Simulation summary

Compound  Case  Method  Remark  Total electron-impact ionization cross section at 12 eV [Å²]  Total electron-impact ionization cross section at 15 eV [Å²]  Total electron-impact ionization cross section at 20 eV [Å²]  Total electron-impact ionization cross section at 30 eV [Å²]  Total electron-impact ionization cross section at 50 eV [Å²]  Total electron-impact ionization cross section at 70 eV [Å²]
gaseous PF4  name: phosphorus tetrafluoride  binary-encounter-Bethe (BEB) theory on G0W0 levels//ωB97X-D3(BJ)  not checked against measurements  0.0432  0.154  0.806  2.95  5.40  6.49
gaseous CHF2  name: difluoromethyl radical  binary-encounter-Bethe (BEB) theory on G0W0 levels//ωB97X-D3(BJ)  not checked against measurements  0.0780  0.201  0.692  2.05  3.55  4.18
gaseous MoO2Cl2(thf)  name: dichlorodioxo(tetrahydrofuran)molybdenum  binary-encounter-Bethe (BEB) theory on Hartree-Fock orbitals with an ωB97M-V threshold  not checked against measurements  0.119  1.48  5.94  13.3  20.1  22.1
gaseous borazine  -  binary-encounter-Bethe (BEB) theory on G0W0 levels//ωB97X-D3(BJ)  not checked against measurements  0.315  1.61  4.51  8.81  12.4  13.2